DFT results

| Compound | Space group | System | Method | Result | measured |
|---|---|---|---|---|---|
| LiMgBN2 | I-4m2 | (100) surface, 7.6-Å-thick slab | DFT-r2SCAN | surface energy 0.77 J/m² | - |
| VN | I41md | (110) surface, 7.5 Å film | DFT-r2SCAN | calculated band gap 0.15 eV | bulk VN (NaCl type, Fm-3m): band gap 0 eV (a metal, no gap) |
| Ba2La4Sb3O2 | I4/mmm | - | MACE-MPA-0 (machine-learned potential) | bulk modulus 43 GPa | - |
| yttrium scandium nitride YScN2 | Pmm2 | C-for-N substitution (site 6 of 8), 1 out of 16 | r2SCAN+D3(BJ) | net spin moment of the cell 1 μB; largest spin moment on one atom 0.498 μB | - |